At the r2SCAN level, a (010)-oriented N5 Na1 Ta3 surface (Cmcm) shows a specific surface energy of 1.04 J m-2. At the r2SCAN+rVV10 level, ordered ZnSe₀.₇₅S₀.₂₅ (R3m) shows an elastic shear modulus of 31 GPa and an elastic modulus of 81 GPa. According to HSE06, Ca1 O2 Zn1 (Pmc2₁) has a static relative permittivity of 8.3. At the r2SCAN+rVV10 level, Al8SiO14 (Pmc21) shows an atomic volume of 11.2 A^3/atom. At the r2SCAN level, Nd5Pd2O12 (C2/m) (remark: 4f moments left out) shows a max. atomic moment of 0.13 μ_B. At the r2SCAN level, Al1 Zn3 Zr2 (Pmm2) shows an elastic shear modulus of 84 GPa and an elastic modulus of 203 GPa. According to r2SCAN+U, Ag2 Cd1 O4 (I4₁/a) has a crystallographic density Dx of 7.52 g/cm³ and a decomposition energy ΔEd (compound minus competing phases) of -41 meV per atom. According to HSE06 with independent particles, AgSnF6 (P-1) has a Vd (HSE06 bands) of 17.0, a HSE06 high-frequency dielectric constant in the independent-particle approximation of 2.23 and an optical absorption coefficient at 193 nm (HSE06 bands) of 11.68 per μm. According to r2SCAN+rVV10, a (102̄)-oriented P2 Se6 Tl1 Y1 surface (P2₁) has a specific surface energy of 0.38 J m-2. At the r2SCAN level, Cu1 Ga5 Sc1 (P4/mmm) shows an elastic shear modulus of 31 GPa and an elastic modulus of 82 GPa. According to HSE06, Cd2 S1 Se2 Zn1 (Cm) (temperature: 300) has a c-axis lattice thermal conductivity at 300 K from the Boltzmann transport equation with HSE06 of 7.24 W/(m·K). According to r2SCAN, X2-Sc₂SiO₅ has a ΔEf of -3.56 eV/atom. According to r2SCAN, Pt2AuZn4 (R-3m) has a crystallographic density Dx of 12.83 g/cm³, a decomposition energy ΔEd (compound minus competing phases) of 44 meV per atom, an E_coh of 3.38 eV/atom and a total DOS at the Fermi energy of 0.32 per eV per atom. According to a thermal average over PBEsol's bands (fitted to HSE06's, with spin-orbit coupling), Au2 Ba1 S2 (I4₁/amd) has a HSE06 conductivity effective mass of electrons of 0.500 mₑ. According to r2SCAN, S3 Sc4 (R3̄m) has an elastic shear modulus of 51 GPa and an elastic modulus of 129 GPa. At the r2SCAN+rVV10 level, S2 Sc3 Se2 (C2/m) shows a ΔEf of -2.12 eV/atom. According to r2SCAN, the (20-1) surface of Nb2VC2 (C2/m) has a WF of 3.90 eV. At the r2SCANh level, ordered In₀.₁₂₅Al₀.₈₇₅N (Cm) (remark: without LO-TO splitting) shows a highest Γ-point phonon frequency of 769 1/cm. According to HSE06, Ca2 O8 V3 (C2/m) has a mean free path above which phonons carry half of the heat at 300 K (Boltzmann transport, HSE06) of 26.8 nm and a four-phonon scattering fraction for heat-carrying phonons at 300 K (BTE, HSE06) of 5.5 %. According to HSE06, Na2 Pt1 Se2 (Cmc2₁) has a theoretical band gap of 1.83 eV. At the HSE06 level, Cu3 S3 Sc1 (R3̄) shows a Δn at 193 nm (HSE06 bands) of 0.152 and a real part of the complex refractive index at 193 nm from HSE06 bands of 2.20. According to r2SCAN+rVV10, As1 Ir1 Sr1 (P2₁3) has a compression modulus of 96 GPa. According to r2SCAN+U, Cr1 O6 Te1 Y1 (P3̄1c) has an elastic shear modulus of 80 GPa and an elastic modulus of 205 GPa. At the r2SCAN level, Co3 Y1 (Cmcm) shows a crystallographic density Dx of 7.51 g/cm³, a decomposition energy ΔEd (compound minus competing phases) of 39 meV per atom, an E_coh of 4.67 eV/atom and a total DOS at the Fermi energy of 0.65 per eV per atom.